ordered Ge$_{2.5}$Si$_{0.5}$N$_4$ (F$\bar{4}$3m), ε = +1.5% along [001], all other strain components zero by LDA => conduction-band effective mass 0.37 m0
SnGeSb$_4$Se$_8$, isolated sheet by LDA => conduction-band effective mass 0.12 m0
Hf$_2$GeSiO$_8$ (Cmm2) by PBEsol => conduction-band effective mass 0.61 m0
ZrOS (P$\bar{4}$m2) by LDA => conduction-band effective mass 1.04 m0